tetragonal LaZnIn5 (100) (#123), top layer LaZnIn2, then 3 In and, on the other side, top layer 3 In, then LaZnIn2
functional: r²SCAN
mean surface energy γ: 0.62 J/m²
half the trace of the mean surface stress tensor (tensile positive): 1.8 N/m

hexagonal Pt2Si (11-21) (#189), top layer 2 Si, then 2 Pt and, on the other side, top layer Si, then Pt
functional: r²SCAN
mean surface energy γ: 1.44 J/m²
half the trace of the mean surface stress tensor (tensile positive): 3.5 N/m

antarcticite (CaCl2·6H2O), (10-11) slab, top layer H, then HO2 and, on the other side, top layer H, then H, O and H
functional: r2SCAN+rVV10
mean surface energy γ: 0.25 J/m²
half the trace of the mean surface stress tensor (tensile positive): 0.3 N/m

tetragonal Ti5Mn3 (101) (#123), top layer Ti, then Ti, Ti, Ti and Ti and, on the other side, top layer Mn, then Mn and Mn
functional: r²SCAN
mean surface energy γ: 1.82 J/m²
half the trace of the mean surface stress tensor (tensile positive): 1.7 N/m

monoclinic Ba2Ir3O10 (001) (#12), top layer IrO2, then 2 O and, on the other side, top layer Ba, then BaO2
functional: r²SCAN
mean surface energy γ: 0.83 J/m²
half the trace of the mean surface stress tensor (tensile positive): 0.3 N/m

Hg2SnSe4 (I-4), (001) surface, ending in half a plane of Hg over 2 Se
functional: r2SCAN+rVV10
mean surface energy γ: 0.35 J/m²
half the trace of the mean surface stress tensor (tensile positive): 0.1 N/m

Nb4GaC3 (P63/mmc), (10-11) surface, ending in Nb over C (out of NbC), Ga (out of NbGa), Nb (out of NbGa), Nb, Nb, C, C, NbC, NbGa, C, Nb (out of NbGa) and Nb and, on the other side, ending in Ga (out of NbGa) over Nb, Nb, C, NbC, Ga (out of NbGa), C, Nb (out of NbGa), Nb, Nb (out of NbC), Nb, C, C, C and NbC
functional: r²SCAN
mean surface energy γ: 2.31 J/m²
half the trace of the mean surface stress tensor (tensile positive): 3.1 N/m

tetragonal AgCu2PSe4 (110) (#121), top layer AgPSe2, then Se and, on the other side, top layer Se, then 2 Cu
functional: r²SCAN
mean surface energy γ: 0.38 J/m²
half the trace of the mean surface stress tensor (tensile positive): 0.9 N/m

monoclinic BaTi2O5 (100) (#12), top layer O, then Ba and, on the other side, top layer O, then TiO
functional: r²SCAN
mean surface energy γ: 0.94 J/m²
height of occupied surface states above the valence-band maximum (VBM): 0.26 eV
half the trace of the mean surface stress tensor (tensile positive): 2.0 N/m

Mg23Al30 (R-3), (10-11) surface, ending in Mg over Al and, on the other side, ending in Al over Mg
functional: r²SCAN
mean surface energy γ: 0.74 J/m²
half the trace of the mean surface stress tensor (tensile positive): 1.0 N/m

tetragonal Cu2MnAlSe4 (001) (#82), top layer a half layer of CuMn, then 2 Se
functional: r²SCAN
mean surface energy γ: 0.66 J/m²
half the trace of the mean surface stress tensor (tensile positive): 0.1 N/m

rhombohedral K2Sn2O3 (R-3m), (01-12) surface, ending in K2O over Sn2O2 and, on the other side, ending in Sn2O2 over K2O
functional: r²SCAN
mean surface energy γ: 0.52 J/m²
unoccupied surface-state depth (Ec − Ess): 0.65 eV
half the trace of the mean surface stress tensor (tensile positive): 0.3 N/m